Simulation summary

Task: estimate the DFT (LDA) result for Ru5Co7 (P3m1, no. 156).
Answer: average DOS within approximately ±0.4 eV of the Fermi level 1.232 states/eV per atom, spin polarization near the Fermi level -12.71 % and maximum site-projected spin moment 1.560 μB

Task: estimate the AM05 result for PdNi4Cu4In3 (P3m1, no. 156) (P = 9 GPa).
Answer: average DOS within approximately ±0.4 eV of the Fermi level 0.512 states/eV per atom

Task: estimate the DFT-PBEsol result for Cs2Rh2NiS4 (Fmmm).
Answer: average DOS within approximately ±0.4 eV of the Fermi level 0.637 states/eV per atom, spin polarization near the Fermi level -5.96 % and maximum site-projected spin moment 0.140 μB

Q: What does LAK give for Hf7AlC2N2 (Pmm2, no. 25) (biaxial ε∥ = +1.5%, (001) plane)?
A: The average DOS within approximately ±0.4 eV of the Fermi level is 0.436 states/eV per atom.

Task: estimate the DFT (LDA) result for FeAl5 (P-62m, no. 189) (antiferromagnetic order between adjacent (10-11) planes).
Answer: average DOS within approximately ±0.4 eV of the Fermi level 0.497 states/eV per atom and maximum site-projected spin moment 0.001 μB

Task: estimate the DFT-PBEsol result for Co5Pd2 (Immm, no. 71) (nonmagnetic calculation).
Answer: average DOS within approximately ±0.4 eV of the Fermi level 2.195 states/eV per atom

Task: estimate the DFT (LDA) result for ZrRe2Pd9 (P4/mmm, no. 123).
Answer: average DOS within approximately ±0.4 eV of the Fermi level 1.094 states/eV per atom, spin polarization near the Fermi level -0.08 % and maximum site-projected spin moment 0.523 μB

Q: What does DFT-PBEsol give for Sc2Fe2Ge3 (Cmcm)?
A: The average DOS within approximately ±0.4 eV of the Fermi level is 0.737 states/eV per atom, the spin polarization near the Fermi level is -40.72 % and the maximum site-projected spin moment is 1.656 μB.

Q: What does r2SCAN+D3(BJ) give for NbPt3S3Se5 (P3m1, no. 156) (+0.75% uniaxial deformation along [0001])?
A: The average DOS within approximately ±0.4 eV of the Fermi level is 0.292 states/eV per atom, the strain energy per atom is 0.078 meV/atom and the tension-positive uniaxial stress is 0.183 GPa.

Q: What does WC give for CrZn3Se4 (P-43m) (no spin)?
A: The average DOS within approximately ±0.4 eV of the Fermi level is 1.332 states/eV per atom.

Q: What does BLYP give for TiNbSi4 (C2/m, no. 12) (biaxial ε∥ = +1.5%, (001) plane)?
A: The average DOS within approximately ±0.4 eV of the Fermi level is 0.429 states/eV per atom.

Q: What does DFT-r2SCAN give for MgCu7S5Se3 (P3m1) (+0.5% biaxial strain in the (0001) plane)?
A: The average DOS within approximately ±0.4 eV of the Fermi level is 0.760 states/eV per atom, the strain energy per atom is 0.237 meV/atom and the mean in-plane normal stress in the tension-positive convention is 0.515 GPa.

Q: What does DFT-HSE06 give for Sr4Pd8Bi3Sb (Fmm2, no. 42) (biaxial ε∥ = -1.5%, (010) plane)?
A: The average DOS within approximately ±0.4 eV of the Fermi level is 0.327 states/eV per atom, the strain energy per atom is 3.637 meV/atom and the mean in-plane normal stress in the tension-positive convention is -1.552 GPa.

Q: What does DFT-HSE06 give for Ca2SiTe4 (Imma) (Imma order with 46% unlike pairs)?
A: The average DOS within approximately ±0.4 eV of the Fermi level is 0.297 states/eV per atom.

Task: estimate the DFT (LDA) result for Ti2Al3Co3 (R-3m) (on the lattice of Ti2Al3Pt3) (remark: doubtful: the average over energy may be far from the value at the Fermi level itself, and can even change the other way).
Answer: average DOS within approximately ±0.4 eV of the Fermi level 1.009 states/eV per atom

Task: estimate the PBEsol+SOC result for Mn3PtN (P-4m2, no. 115).
Answer: average DOS within approximately ±0.4 eV of the Fermi level 0.819 states/eV per atom, maximum site-projected spin moment 2.796 μB and largest orbital moment magnitude on any atom 0.045 μB

Q: What does DFT-HSE06 give for Ga5B3N7P (P3m1, no. 156)?
A: The average DOS within approximately ±0.4 eV of the Fermi level is 0.052 states/eV per atom.

Q: What does DFT-PBEsol give for Ba2SrCu3As3 (R32) (-0.5% uniaxial strain along [11-20])?
A: The average DOS within approximately ±0.4 eV of the Fermi level is 0.303 states/eV per atom, the strain energy per atom is 0.220 meV/atom and the tension-positive uniaxial stress is -0.580 GPa.

Q: What does DFT-PBEsol give for Ti3MoSi4C8 (R3m, no. 160)?
A: The average DOS within approximately ±0.4 eV of the Fermi level is 0.235 states/eV per atom.

Task: estimate the r2SCAN-L result for BaSrCu3O5 (Pm, no. 6).
Answer: average DOS within approximately ±0.4 eV of the Fermi level 0.269 states/eV per atom

Q: What does DFT-r2SCAN give for Ge3Bi2Te6 (R3m, no. 160)?
A: The average DOS within approximately ±0.4 eV of the Fermi level is 0.253 states/eV per atom.

Q: What does DFT-PBEsol give for C14 TaCo2 (P63/mmc, no. 194)?
A: The average DOS within approximately ±0.4 eV of the Fermi level is 1.419 states/eV per atom.

Q: What does vdW-DF3-opt1 give for In7NAs3Sb3 (R3m, no. 160)?
A: The average DOS within approximately ±0.4 eV of the Fermi level is 0.131 states/eV per atom.

Q: What does MS-B86bl give for Hf3Zr6Ti3Fe2Se4 (P31m, no. 157) (P = 1.5 GPa)?
A: The average DOS within approximately ±0.4 eV of the Fermi level is 0.756 states/eV per atom.

Q: What does DFT (LDA) give for Hf2WTiO8 (C222, no. 21)?
A: The average DOS within approximately ±0.4 eV of the Fermi level is 0.461 states/eV per atom, the spin polarization near the Fermi level is 39.00 % and the maximum site-projected spin moment is 0.909 μB.

Q: What does DFT-HSE06 give for V3Fe2 (C2/m, no. 12)?
A: The average DOS within approximately ±0.4 eV of the Fermi level is 0.584 states/eV per atom.

Q: What does DFT-PBEsol give for Ca2Cu6P5 (I4/mmm, no. 139) ((001) in-plane biaxial strain of -2.4%, no out-of-plane cell relaxation)?
A: The average DOS within approximately ±0.4 eV of the Fermi level is 0.195 states/eV per atom, the strain energy per atom is 14.58 meV/atom and the mean in-plane normal stress in the tension-positive convention is -6.694 GPa.

Q: What does DFT-PBEsol give for RuCrSb2 (Pmc21, no. 26) (moments alternating up-down-up-down)?
A: The average DOS within approximately ±0.4 eV of the Fermi level is 0.746 states/eV per atom, the maximum site-projected spin moment is 2.523 μB and the total energy with respect to the solution started from parallel spins is 99.96 meV per Cr atom.

Task: estimate the DFT-PBEsol result for Y2HfTaZn12 (P-6m2, no. 187).
Answer: average DOS within approximately ±0.4 eV of the Fermi level 0.409 states/eV per atom

Task: estimate the DFT (LDA) result for UVC2 (Pnma, no. 62).
Answer: average DOS within approximately ±0.4 eV of the Fermi level 1.038 states/eV per atom

Q: What does DFT-r2SCAN give for Ta2TiO6 (C2/m) (C2/m order with 67% unlike pairs)?
A: The average DOS within approximately ±0.4 eV of the Fermi level is 0.370 states/eV per atom, the spin polarization near the Fermi level is 38.59 % and the maximum site-projected spin moment is 1.040 μB.

Q: What does DFT-PBEsol give for LiAgCu4Ga2S8 (Amm2, no. 38) (P = 10 GPa)?
A: The average DOS within approximately ±0.4 eV of the Fermi level is 0.541 states/eV per atom.